Calculated properties

MACE-MPA-0 (machine-learned potential) gives Al4CuAg3 (P4/mmm) a bulk modulus of 87 GPa.
r2SCAN meta-GGA predicts that Zr6PtIn (Pm-3) has a formation energy of -0.44 eV/atom.
PET-OMat-S (machine-learned potential) gives In3KAs2Te2 (P-4m2) (remark: doubtful: the cell is unstable against strain in DFT) an elastic constant C11 of 52.87 GPa, an elastic constant C12 of 9.04 GPa, an elastic constant C13 of 21.31 GPa, an elastic constant C33 of 49.50 GPa and an elastic constant C44 of -19.79 GPa.
HSE06 hybrid DFT predicts that RuMnYGe2 (F222) has a theoretical band gap of 0.00 eV.
r2SCAN-L gives Li2KF3 (I4/mmm) (on the lattice of RbLi2F3) a theoretical band gap of 7.29 eV.
RS-DDH gives Ga2SrO4 (Pnma) a theoretical band gap of 5.44 eV. As measured, Ga2SrO4 (phase not stated) has an optical gap of 4.7 eV (optical absorption).
r2SCAN meta-GGA predicts that PbSn5S2Se2Te2 (Amm2) (remark: doubtful: the cell and its end members may not have kept one structure) has an energy of mixing from Pb3SSeTe and Sn3SSeTe in the I4mm structure of -4.940 meV/atom.
DFT (PBEsol) gives ZnHgSe2 (I-42d) a theoretical band gap of 0.00 eV.